Computed values

formula	space group	method	result
TiVRhAl	F-43m, no. 216	r2SCAN meta-GGA	avg. spin mag. moment per V (own + induced) 2.99 Bohr magnetons
Sr3MnHf2O9	P-3m1, no. 164	r2SCAN+U	band gap pressure coefficient 50.8 meV/GPa; theoretical slope of Eg versus the natural logarithm of volume -9.01 eV; theoretical volume deformation potential of the minimum direct band gap -9.28 eV; logarithmic volume derivative of the magnetic moment 0.52; bulk modulus (K) 177 GPa